DFT results

Calculations on orthorhombic La-Zr-Al compound LaZr2Al (space group Cmcm) with HSE yield a formation enthalpy of -0.19 eV/atom.

With GGA-PBEsol, we obtain for orthorhombic Co-Pt-Fe compound CoPt6Fe5 (space group Cmmm) (at 10 GPa) a maximum first-shell bond length around cobalt of 2.623 Å and a ΔV/V_0 of -3.712 %.

Calculations on rhombohedral gold rhodium oxide AuRhO2 (space group R-3m) with SCAN0 yield a median energy of optical transitions of 6.056 eV.

Calculations on tetragonal Mn-Fe-Al compound Mn2FeAl3 (space group P4/mmm) with SOGGA yield a density of states within about 0.4 eV of the Fermi energy of 0.873 states/eV per atom and a maximum local spin moment of 2.080 μ_B.

With GGA-PBEsol, we obtain for monoclinic chromium telluride CrTe2 (space group C2/m) (spins parallel) a density of states within about 0.4 eV of the Fermi energy of 0.514 states/eV per atom, a spin polarization near E_F of 50.51 % and a maximum local spin moment of 2.639 μ_B.

With TASK, we obtain for rhombohedral Au3VSSe3 (space group R3m) (remark: doubtful) an electron effective mass of 1.63 m_e.

Calculations on SrSiF6 (space group R-3) with sX-LDA yield an energy at which optical absorption first reaches 10 per micrometre of 11.11 eV, a reflectivity R(λ = 589 nm) of 2.391 %, a 589 nm refractive index of 1.366, an optical constant k at λ = 589 nm of 0.000, a 193 nm refractive index of 1.408 and an optical constant k at λ = 193 nm of 0.000.

Calculations on Li2MgI4 (space group P2/m) with HSE12 (remark: doubtful: it includes the strain energy of another functional's geometry) yield a ΔE relative to the Cmmm configuration of 56.59 meV/atom.